Within r²SCAN + T-matrix, an oxygen substitutional on nitrogen (ON) in w-indium nitride (q = +1) (remark: not checked against measurements; the defect's scattering is probably a little low; a charged defect's resonance can depend on the cell's size) is found to have a lowest resonant phonon-scattering frequency (sharp or broad, from the scattering phase shifts) of 5.7 THz.
Within HSE06 (partly with r²SCAN force constants) + T-matrix, silicon in an interstitial position (Siᵢ) in diamond (carbon) (charge state -1, 1 unpaired electron) (remark: not checked against measurements; leaves out scattering by the defect's spin or reorientation; from a small supercell, whose images affect the defect strongly) is found to have a lowest resonant phonon-scattering frequency (sharp or broad, from the scattering phase shifts) of 7.7 THz.
A magnesium substitutional on indium (MgIn) in ZnInGaO₄ (indium gallium zinc oxide) (#160) (modeled as ordered, charge state q = +1) was studied in PBEsol (partly with r²SCAN force constants) + T-matrix (remark: not checked against measurements; the defect's scattering is probably a little low; a charged defect's resonance can depend on the cell's size; the real, disordered material conducts heat much less well), where its lowest resonant phonon-scattering frequency (sharp or broad, from the scattering phase shifts) equals 2.3 THz.
Within HSE06 (partly with r²SCAN force constants) + T-matrix, Zn on C's site in 4H-SiC (P63mc) (4H polytype, hexagonal (h) C site, neutral, 2 unpaired electrons) (remark: not checked against measurements; leaves out scattering by the defect's spin or reorientation; from a small supercell, whose images affect the defect strongly) is found to have a lowest resonant phonon-scattering frequency (sharp or broad, from the scattering phase shifts) of 3.8 THz.
A tungsten substitutional on gallium (WGa) in alpha-gallium nitride (q = +3) was studied in HSE06 (partly with r²SCAN force constants) + T-matrix (remark: not checked against measurements; the defect's scattering is probably a little low; a charged defect's resonance can depend on the cell's size; from a small supercell, whose images affect the defect strongly), where its lowest resonant phonon-scattering frequency (sharp or broad, from the scattering phase shifts) equals 3.9 THz.
A sulfur substitutional on germanium (SGe) in zincblende GeSi (ordered cell, neutral defect) was studied in PBEsol (partly with r²SCAN force constants) + T-matrix (remark: not checked against measurements; rough, as its electronic state depends on the k-points; the real, disordered material conducts heat much less well; the force constants are rough), where its lowest resonant phonon-scattering frequency (sharp or broad, from the scattering phase shifts) equals 1.8 THz.
Within HSE06 (partly with r²SCAN force constants) + T-matrix, interstitial Fe in wurtzite ZnO (P63mc) (charge +3, 5 unpaired electrons) (remark: not checked against measurements; the defect's scattering is probably a little low; a charged defect's resonance can depend on the cell's size; leaves out scattering by the defect's spin or reorientation) is found to have a lowest resonant phonon-scattering frequency (sharp or broad, from the scattering phase shifts) of 1.6 THz.